A gain peak (mostly the O-H stretch of OH bonded to Hf) in the infrared difference spectrum (after less before, reacting groups only, field normal to the surface, 20 cm-1 line width) of the step O-HfI3* + H2O → O-HfI2(OH)* + HI (earlier: HfI4 binds at O-H and loses I as HI) on α-cristobalite SiO₂(101) with a single-silanol density of 4.9 nm⁻² (1.6 nm² cell) was studied in r2SCAN+rVV10 (remark: not checked against measurements; the product may have lower forms), where its height-matched single-line IR intensity gained per simulation cell equals 19 km/mol.
Within binary-encounter-Bethe (BEB) theory on G0W0 levels//ωB97X-D3(BJ), gaseous InH(NEtMe) (name: (ethylmethylamido)hydridoindium) (remark: not checked against measurements) is found to have a Maxwellian-averaged ionization rate coefficient at an electron temperature of 2 eV of 9.3e-16 m³/s, a Maxwellian-averaged ionization rate coefficient at an electron temperature of 3 eV of 5.4e-15 m³/s, a Maxwellian-averaged ionization rate coefficient at an electron temperature of 5 eV of 2.8e-14 m³/s and a Maxwellian-averaged ionization rate coefficient at an electron temperature of 10 eV of 1.3e-13 m³/s.
Within ωB97M-V//ωB97X-D3(BJ), the gas-phase reaction Hf(N(CH3)2)3Cp + cyclo[NHSiH2NHSiH2] → Hf(NHSiH2NHSiH2(cyclo[CHCHCHCHCH]))(N(CH3)2)3 (second reactant: a molecular model of a silazane ring of two Si; surface modeled: silicon nitride) (remark: another of the model's groups binds in the highest saddle, which may lie too low) is found to have an Eckart tunneling correction factor for the highest transition state at 100 °C of 1, an Eckart tunneling correction factor for the highest transition state at 200 °C of 1, an Eckart tunneling correction factor for the highest transition state at 300 °C of 1 and an Eckart tunneling correction factor for the highest transition state at 400 °C of 1.
thermal ALD of Co films on the (0001) surface of Co with CpCo(CO)2 as precursor and H₂O as coreactant (doses: 10 Pa for 2 s then 100 Pa for 10 s, with 5 s purges) was studied in a mean-field microkinetic model on rev-vdW-DF2 (worse than guessing on published processes) (remark: this model missed its lab check; may miss an oxide, with no Hubbard U; the model has no sink for the precursor's carbon, so any that stays limits growth; no growth of Co, with solid C favoured; that may be false, as this functional puts deposition too far uphill), where its net growth per cycle (GPC) of Co at 100 °C equals 0.00 atoms/nm² and its net growth per cycle (GPC) of Co at 200 °C equals 0.00 atoms/nm².
A surface Hf atom (bonded to 6 O, and to S of the adsorbate; 1.6 Å below the adsorbate-free surface's top heavy atom) beside reacted COS (turned into CHO2S (with OH from the slab, on Hf)) on hydroxylated monoclinic HfO₂(-111) surface (2.3 terminal OH/nm², 2.3 bridging OH/nm²) (coverage 0.76 per nm²) was studied in r2SCAN on r2SCAN+rVV10 geometries (remark: other products may be lower), where its ground-state Bader charge of Hf equals 2.64 e and its net Bader charge of the core-ionized hafnium atom, core-hole charge included equals 2.75 e.
Within r2SCAN+rVV10, a (001)-oriented polar orthorhombic Hf₀.₅Zr₀.₅O₂ film (space group Pca2_1) between two short-circuited ZrN(110) electrodes (8 cation planes thick, ordered alloy, rock-salt ZrN strained to fit the film, abrupt single-domain model, polarization counted from cubic fluorite) (remark: not checked against measurements) is found to have a minimum principal strain of the electrode matched to the film (tensile positive) of -6.4 % and a principal strain ε_max of the electrode constrained to the film lattice (negative if compressive) of -4.7 %.
Within PBEsol ΔSCF on r2SCAN+rVV10 geometries, a Si atom (in CH3Cl2Si; bonded to C and 2 Cl, and to O of the surface) of reacted SiMeCl3 (split into CH3Cl2Si (on O and Zr) and Cl (on Zr)) on bare monoclinic ZrO2(-111) (coverage 0.75 per nm²) (remark: not checked against measurements; other products may be lower) is found to have a core-level Si 2p3/2 binding-energy shift (relative to Si bonded to C and 3 Cl in gaseous SiMeCl3) of -1.14 eV.
cleavage of SiH₂I₂* into SiH₂I* + I* on a NbSi₂(10-12) slab terminated by Si and pre-covered by 3.9 N(CH₃)₂ per nm² (1.53 nm² cell) was studied in RPBE//rev-vdW-DF2 (remark: an adsorbed state may be short-lived; it may split as it lands; the layer rearranges into a higher form than its reference, and a lower one may exist; only an estimate, as no saddle converged; the reactant is unbound in this method, so this means little), where its forward barrier Ea,fwd, referenced to the adsorbed reactant equals 2.10 eV.